Calculated properties

Task: estimate the PET-OMat-S (machine-learned potential) result for Y6P2As3Sb (C2/m).
Answer: bulk modulus 72 GPa

Q: What does HSE06 give for a S substitutional on O (S$_\text{O}$) (site 2 of 5) in yttrium vanadium oxide Y$_2$VO$_5$ (No. 15) (1 in every 20 substituted)?
A: The a-axis lattice constant is 14.95 Å, the b is 7.020 Å, the c is 10.44 Å, the average distance from the dopant site to its nearest neighbor is 2.202 Å and the volume change per atom is 3.264 %.